- the reaction Mo(CH3NCH2)(N(CH3)2)3* → Mo(N(CH3)2)3* + CH3NCH2* on Si-terminated tetragonal MoSi2(112): r2SCAN+rVV10//rev-vdW-DF2 (remark: the same calculation in rev-vdW-DF2 missed its lab check; the saddle has no imaginary mode on a rigid slab; the surface itself rearranges) ETS − EIS, with the adsorbed reactant as initial state 0.50 eV
- reaction Ru(PF3)* → Ru* + PF3* on Ru(0001) precovered with 5.9 CO per nm², periodic surface cell of 1.02 square nanometres: optB88-vdW//rev-vdW-DF2 (remark: the same calculation in rev-vdW-DF2 missed its lab check on clean surfaces' barriers) ETS − EIS, with the adsorbed reactant as initial state 0.33 eV, reverse barrier height, Eb,rev, from products at infinite separation on the surface 0.49 eV
- *HCN → *CN + *H on TaSi2(10-12) (Si-terminated): r2SCAN+rVV10//rev-vdW-DF2 (remark: the same calculation in rev-vdW-DF2 missed its lab check; the surface itself rearranges) ETS − EIS, with the adsorbed reactant as initial state 1.13 eV, TS energy vs. gas-phase reactant -1.09 eV
- CoH(PF2)(PF3)2(a) → CoH(PF3)2(a) + PF2(a), CoAl(110), Al/Co termination: rev-vdW-DF2 (remark: this method missed its lab check; the program warned about an electronic state) ETS − EIS, with the adsorbed reactant as initial state 0.68 eV
- elementary step *C6H6 → *cyclo[CCHCHCHCHCH] + *H on the W(110) facet: rev-vdW-DF2 (remark: this method missed its lab check) ETS − EIS, with the adsorbed reactant as initial state 0.84 eV, TS energy vs. gas-phase reactant -1.69 eV
- loss of a C atom from CCHO* to the Ir(111) surface, leaving HCO* + C*: RPBE//rev-vdW-DF2 ETS − EIS, with the adsorbed reactant as initial state 0.99 eV
- the reaction Al(N(CH3)2)2(Me-amd)* → Al(N(CH3)2)2* + Me-amd* on Al-terminated θ-CuAl2(001), Me-amd: N,N'-dimethylacetamidinate: r2SCAN+rVV10//rev-vdW-DF2 (remark: the same calculation in rev-vdW-DF2 missed its lab check) ETS − EIS, with the adsorbed reactant as initial state 0.92 eV, TS energy vs. gas-phase reactant -1.96 eV
- reaction Ti(CH3CH(CH3)O)3(NH2)* → Ti(CH3CH(CH3)O)3* + NH2* on N/Ti-terminated TiN(100): RPBE//rev-vdW-DF2 ETS − EIS, with the adsorbed reactant as initial state 1.36 eV
- reaction Mo((CH3)3CN)2* → Mo(CH3C(CH2)(CH3)N)((CH3)3CN)* + H* on Mo(321): optB88-vdW//rev-vdW-DF2 (remark: the same calculation in rev-vdW-DF2 missed its lab check) ETS − EIS, with the adsorbed reactant as initial state 0.55 eV
- surface reaction Mo(NH2)(PF3)3(ads) → Mo(NH)(PF3)3(ads) + H(ads) on the Mo/N-terminated (001) plane of β-Mo2N: RPBE//rev-vdW-DF2 ETS − EIS, with the adsorbed reactant as initial state 1.47 eV
- elementary step CH3CH(CH3)OH* + * → CH3CH(CH3)O* + H* on Cu(111): rev-vdW-DF2 (remark: this method missed its lab check) ETS − EIS, with the adsorbed reactant as initial state 1.09 eV, TS energy vs. gas-phase reactant 0.55 eV
- *Al(CH3)ClI → *Al(CH3)I + *Cl on Al3Ti(110) (Al-terminated): optB88-vdW//rev-vdW-DF2 (remark: the same calculation in rev-vdW-DF2 missed its lab check) ETS − EIS, with the adsorbed reactant as initial state 0.22 eV, TS energy vs. gas-phase reactant -1.66 eV